Calculated properties

scalar-relativistic Hartree-Fock predicts that a neutral Mn atom interacting with a neutral Mo atom in vacuum (lowest-energy state found, zero impact parameter, as a function of c.m. collision energy) (remark: not checked against measurements) has a minimum interatomic separation R_min in a collision at 3000 eV of 0.4124 Å.

scalar-relativistic LDA gives an isolated pair of neutral Rh and Xe atoms (lowest electronic state found, head-on collision, by centre-of-mass energy) (remark: not checked against measurements) a minimum interatomic separation R_min in a collision at 1000 eV of 0.718 Å and a minimum interatomic separation R_min in a collision at 3000 eV of 0.519 Å.

scalar-relativistic CCSD(T) predicts that an isolated pair of neutral Cd and Ba atoms (lowest electronic state found, head-on collision, by centre-of-mass energy) (remark: not checked against measurements; less sure, as one determinant describes the pair poorly) has a minimum interatomic separation R_min in a collision at 3000 eV of 0.531 Å.

scalar-relativistic Hartree-Fock gives a neutral Sr atom interacting with a neutral Ba atom in vacuum (lowest-energy state found, zero impact parameter, as a function of c.m. collision energy) (remark: not checked against measurements) a minimum interatomic separation R_min in a collision at 1000 eV of 0.707 Å and a minimum interatomic separation R_min in a collision at 3000 eV of 0.500 Å.

scalar-relativistic CCSD(T) predicts that an isolated pair of neutral Na and Ca atoms (lowest electronic state found, head-on collision, by centre-of-mass energy) (remark: not checked against measurements) has a minimum interatomic separation R_min in a collision at 1000 eV of 0.4064 Å and a minimum interatomic separation R_min in a collision at 3000 eV of 0.2468 Å.

scalar-relativistic Hartree-Fock predicts that a neutral Y atom interacting with a neutral Tc atom in vacuum (lowest-energy state found, zero impact parameter, as a function of c.m. collision energy) (remark: not checked against measurements) has a minimum interatomic separation R_min in a collision at 3 eV of 1.957 Å, a minimum interatomic separation R_min in a collision at 10 eV of 1.645 Å, a minimum interatomic separation R_min in a collision at 30 eV of 1.397 Å, a minimum interatomic separation R_min in a collision at 100 eV of 1.136 Å, a minimum interatomic separation R_min in a collision at 300 eV of 0.909 Å and a minimum interatomic separation R_min in a collision at 1000 eV of 0.662 Å.

scalar-relativistic MP2 gives a neutral Cr atom interacting with a neutral Sr atom in vacuum (lowest-energy state found, zero impact parameter, as a function of c.m. collision energy) (remark: not checked against measurements; less sure, as one determinant describes the pair poorly; far from CCSD(T), as second order isn't enough) a minimum interatomic separation R_min in a collision at 10 eV of 1.566 Å.

scalar-relativistic CCSD(T) predicts that a neutral V atom interacting with a neutral Re atom in vacuum (lowest-energy state found, zero impact parameter, as a function of c.m. collision energy) (remark: not checked against measurements; lacks spin-orbit coupling, which matters here) has a minimum interatomic separation R_min in a collision at 1 eV of 1.531 Å, a minimum interatomic separation R_min in a collision at 3 eV of 1.485 Å, a minimum interatomic separation R_min in a collision at 10 eV of 1.384 Å, a minimum interatomic separation R_min in a collision at 30 eV of 1.240 Å and a minimum interatomic separation R_min in a collision at 100 eV of 1.037 Å.